First-principles data

| Formula | System | Theory | Net spin on all the N atoms [electrons] | Net spin on all the P atoms [electrons] | Net spin on all the Si atoms [electrons] | Net spin on all the Ti atoms [electrons] |
|---|---|---|---|---|---|---|
| beta-silicon nitride | complex of a phosphorus dopant on a silicon site and a titanium dopant on a silicon site (P_Si–Ti_Si), q = -2, S = 1/2, approximately C1 symmetry | r2SCAN on HSE06 geometries | 0.11 | 0.01 | 0.08 | 0.80 |